Calculated properties

1. Cs2NbO3F (I4mm): DFT (LDA) hole effective mass mh* harmonically averaged over directions 1.587 m_0
2. NiSmSi (I41md): MACE-MPA-0 (machine-learned potential) lowest optical-branch frequency at the BZ center (negative for an imaginary mode) 70.34 1/cm
3. HfSi5N8 (F-43m): SevenNet-0+D3(BJ) (machine-learned potential) VRH shear modulus G 105.0 GPa, Hill-averaged Young's modulus 283.7 GPa, elastic tensor component C11 405.4 GPa, elastic tensor component C12 274.8 GPa, elastic tensor component C44 144.3 GPa, polycrystalline Poisson's ratio ν (Hill average) 0.351
4. Cd5Mg2STe6 (Cm): hybrid DFT (HSE06) average volume per atom 33.2 A^3/atom
5. Ni2AuSn (F-43m), on the lattice of Ni2CuSn: LDA (VWN) density of states within about 0.2 eV of the Fermi energy 0.494 states/eV per atom, average vF 6.987 10⁵ m/s, largest on-site spin moment 0.000 Bohr magnetons
6. SnCoMg2 (P63/mmc), (0001)-plane biaxial strain: -0.5%: hybrid DFT (HSE06) computed energy gap 0.00 eV
7. silicon tetrahydride (I-43m): HSE06+D3 computed direct gap Eg,dir 8.354 eV, median of the energy distribution of optical transitions 9.905 eV
8. PdFe5Co2 (Imm2): SevenNet-0 (machine-learned potential) VRH shear modulus G 62.09 GPa, Hill-averaged Young's modulus 158.7 GPa, polycrystalline Poisson's ratio ν (Hill average) 0.278, polycrystalline longitudinal elastic wave velocity vl 4.771 km/s, shear sound speed (polycrystalline) 2.647 km/s, Debye temperature derived from elastic moduli 385.6 K
9. PdTl2F3Br (Amm2), shear strain of +6.75% between the [001] and [100] directions: DFT (r2SCAN) me* 0.96 m_0
10. AlGa2B2P5 (R3m), R3m configuration, 29% heteroatomic pairs: PET-OMAD-S (machine-learned potential) average volume per atom 16.5 A^3/atom
11. CdLaPO (R-3m): SevenNet-0 (machine-learned potential) E_form -1.81 eV atom⁻¹
12. bismuth(III) fluoride (P63/mmc): HSE03 computed energy gap 6.52 eV